Simulation summary

crystal & space group & method & remark & result \\
\hline
NbPt$_{6}$Zn & Cmmm, no. 65 & MS-B86bl & doubtful: it includes the strain energy of another functional's geometry & relative energy E$_{rel}$ (reference: P4/mmm ordering) 21.24 meV per atom \\
TiMnFePt & F$\bar{4}$3m, no. 216 & DFT (LDA) & - & magnetic moment 1.2 Bohr magnetons per atom \\